Compound & Space group & Case & Method & Remark & Result & lab value \\
\hline
ZrCo₅Al₂ intermetallic & R3̄m & - & DFT-r2SCAN & doubtful & density ρ 7.179 g/cm^3; average nearest-neighbor distance ⟨dNN⟩ 2.443 Å; a-axis lattice constant 4.157 Å; lattice parameter c 20.39 Å; mean distance d_avg of the 8 nearest atoms from the Zr site 2.604 Å & - \\
NbMn₄Co intermetallic & F4̄3m & - & DFT-PBEsol & - & density ρ 8.829 g/cm^3; average nearest-neighbor distance ⟨dNN⟩ 2.416 Å; a-axis lattice constant 6.539 Å; mean distance d_avg of the 6 nearest atoms from the Mn site 2.312 Å & - \\
Ta₂Cr₃Ru intermetallic & R3̄m & - & DFT-r2SCAN & - & density ρ 12.21 g/cm^3; average nearest-neighbor distance ⟨dNN⟩ 2.573 Å; a-axis lattice constant 4.832 Å; lattice parameter c 12.49 Å; mean distance d_avg of the 6 nearest atoms from the Ru site 2.506 Å & - \\
ScAl₆BP₈ & P3m1 & - & DFT-r2SCAN & - & density ρ 2.400 g/cm^3; average nearest-neighbor distance ⟨dNN⟩ 2.311 Å; a-axis lattice constant 3.811 Å; lattice parameter c 25.61 Å; mean radius of the first coordination shell around the phosphorus site 2.359 Å & - \\
ordered Hf₀.₈Zr₀.₂Se₁.₆Te₀.₄ & P3m1 & - & r2SCAN+rVV10 & - & density ρ 7.095 g/cm^3; average nearest-neighbor distance ⟨dNN⟩ 2.700 Å; a-axis lattice constant 3.798 Å; lattice parameter c 31.70 Å; mean distance d_avg of the 6 nearest atoms from the Zr site 2.696 Å & - \\
Ga4NbSe8 & C2/m & - & DFT-r2SCAN & - & density ρ 5.210 g/cm^3; average nearest-neighbor distance ⟨dNN⟩ 2.451 Å; a-axis lattice constant 17.19 Å; lattice parameter b 3.707 Å; lattice parameter c 12.89 Å; angle between the a and c axes of the conventional cell 128.8 ° & - \\
Al3AsSb2 & Cm & - & DFT-PBEsol & - & density ρ 5.170 g/cm^3; average nearest-neighbor distance ⟨dNN⟩ 2.669 Å; a-axis lattice constant 5.571 Å; lattice parameter b 5.544 Å; lattice parameter c 8.738 Å; angle between the a and c axes of the conventional cell 108.0 ° & - \\
Sc₅GaAs₆ (scandium gallium arsenide) & P4/mmm & - & DFT-r2SCAN & - & density ρ 5.000 g/cm^3; average nearest-neighbor distance ⟨dNN⟩ 2.718 Å; a-axis lattice constant 3.844 Å; lattice parameter c 16.73 Å; mean distance d_avg of the 6 nearest atoms from the As site 2.741 Å & - \\
LiBi & P63/mmc & - & DFT-r2SCAN & - & density ρ 7.752 g/cm^3; average nearest-neighbor distance ⟨dNN⟩ 2.795 Å; a-axis lattice constant 4.458 Å; lattice parameter c 5.374 Å; minimum pair distance r_min around Bi sites 2.903 Å & LiBi (tetragonal, P4/mmm): density 7.43 g/cm³ (X-ray) \\
zirconium molybdate & P3̄m1 & at 3 gigapascals & rev-vdW-DF2 & - & density ρ 4.673 g/cm^3; average nearest-neighbor distance ⟨dNN⟩ 1.793 Å; minimum first-shell coordination distance d_min of Mo 1.719 Å; distance from molybdenum to the furthest atom in its first coordination sphere 1.795 Å; volumetric strain -18.16 % & ZrMo2O8 (monoclinic, C2/c) at ambient pressure: density 4.771 g/cm³ (powder, X-ray density, X-ray diffraction) \\
Au₃POSe₃ & Cm & - & DFT-r2SCAN & - & density ρ 7.356 g/cm^3; average nearest-neighbor distance ⟨dNN⟩ 2.166 Å; a-axis lattice constant 9.519 Å; lattice parameter b 7.638 Å; lattice parameter c 6.691 Å; angle between the a and c axes of the conventional cell 125.7 ° & - \\
PbGe4 & R-3m & - & DFT-r2SCAN & - & density ρ 6.359 g/cm^3; average nearest-neighbor distance ⟨dNN⟩ 2.513 Å; a-axis lattice constant 3.926 Å; lattice parameter c 58.43 Å; mean distance d_avg of the 4 nearest atoms from the Pb site 3.472 Å & - \\